Computed values

crystal; case; theory; calculated smallest direct gap [eV]
magnesium aluminate spinel; +1.5% uniaxial strain along [111], other dimensions held; r²SCAN; 6.043